Calculated properties

r²SCAN gives orthorhombic dinickel trioxide (Cmcm) a net magnetic moment μ of 0.40 μB per atom.